First-principles data

The Sb_S defect in ordered CuIn0.5Ga0.5S2 (I-4, tetragonal) was studied in r2SCAN+rVV10, against HSE06's band edges, where its Sb's acceptor level above the valence-band top equals 1.20 eV and its defect's deepest level, from the nearer band edge equals 0.51 eV.